DFT results

## L10 PdPt
EAM (force field) results
ΔH_mix from the Fm-3m end members Pt and Pd: 12.13 meV atom⁻¹